First-principles data

Crystal	Space group	System	Method	Remark	Result
NaBaHfBiO6	F-43m	-	r2SCAN	doubtful	orientationally averaged effective hole mass (harmonic average) 1.436 mₑ
Ga4NP3	P-4m2	shear strain of +4.5% between the [100] and [001] directions	PBE	-	orientationally averaged effective hole mass (harmonic average) 0.180 mₑ; strain energy Es 8.059 meV atom⁻¹; shearing stress 3.134 GPa
InAlO3	R3	+0.75% biaxial strain in the (0001) plane	LDA	doubtful	orientationally averaged effective hole mass (harmonic average) 2.708 mₑ
ZrHfCd2O6	I4/m	-	vdW-DF-cx	doubtful	orientationally averaged effective hole mass (harmonic average) 2.573 mₑ
Al4GaAs5	I-4	-	PBE	-	orientationally averaged effective hole mass (harmonic average) 0.196 mₑ
AgAuRe2O8	I-4	-	PBEsol	doubtful	orientationally averaged effective hole mass (harmonic average) 2.287 mₑ
tetragonal rutile SnO2	-	-	GLLB-SC	-	orientationally averaged effective hole mass (harmonic average) 1.754 mₑ
TiHfPb2O6	P4/mmm	keeping the Pb2HfZrO6 lattice	LDA	doubtful	orientationally averaged effective hole mass (harmonic average) 1.681 mₑ